DFT results

With optB88-vdW//r2SCAN+rVV10, we obtain for the reaction [C8H17S]* + MoCl5 → Cl* + [C8H17S]MoCl4 at a full inhibitor layer of 1-octanethiol (bound by OctSH → C8H17S* + ½ H2; 5.6 per nm²), less one molecule per cell, on clean TiN(100) surface (1.78 nm² cell) (remark: not checked against measurements; the reference layer relaxed to a lower form) a reaction energy (from the separated reactants to the separated products) of 0.46 eV.